Computed values

Compound	Case	Method	Remark	log₁₀ of the equilibrium fractional surface coverage of the undissociated molecule at 250 °C, reactions excluded
a-HfO2 slab with 6.7 surface OH per nm²	(cyclopentadienyl)trimethoxohafnium adsorbed on a full inhibitor layer of (dimethylamino)trimethylsilane (bound by SiMe3(NMe2) + H* → SiC3H9* + C2H7N; 2.5 per nm²), surface cell area 1.19 nm², p = 10 Pa	transition-state theory on optB88-vdW//r2SCAN+rVV10	not checked against measurements; one patch of a glass that a learned potential made; with estimated vibrations	-4.2
clean Cu(111)	HfCl4 adsorbed on a full inhibitor layer of FC6H4NH2 (bound by FC6H4NH2 → C6H5NF* + ½ H2; 5.4 per nm²), surface cell area 1.48 nm², p = 10 Pa	transition-state theory on r2SCAN+rVV10	not checked against measurements; with estimated vibrations	-8.8
a-SiO2 slab with 4.1 surface OH per nm²	bis(N,N'-diisopropylacetamidinato)cobalt adsorbed, surface cell area 1.45 nm², p = 10 Pa	transition-state theory on rev-vdW-DF2//r2SCAN+rVV10	not checked against measurements; one patch of a glass that a learned potential made; the slab has a lower form	-4.9
bare (100) face of TiN	bis(ethylcyclopentadienyl)ruthenium adsorbed on a full inhibitor layer of butanoic acid (bound by nPrCOOH → C4H7O2* + ½ H2; 5.6 per nm²), surface cell area 1.78 nm², p = 10 Pa	transition-state theory on r2SCAN+rVV10	not checked against measurements; with estimated vibrations	-9.2
clean Ru(0001)	bis(cyclopentadienyl)cobalt adsorbed on a full inhibitor layer of aniline (bound by aniline → C6H6N* + ½ H2; 1.9 per nm²), less one molecule per cell,, surface cell area 1.57 nm², p = 10 Pa	transition-state theory on rev-vdW-DF2//r2SCAN+rVV10	not checked against measurements; with estimated vibrations	-0.7
clean W(110)	bis(acetylacetonato)dioxomolybdenum adsorbed on a full inhibitor layer of acetylacetone (enol) (bound by Hacac → C5H7O2* + ½ H2; 2.7 per nm²), less one molecule per cell,, surface cell area 1.48 nm², p = 10 Pa	transition-state theory on optB88-vdW//r2SCAN+rVV10	not checked against measurements; with estimated vibrations	0.0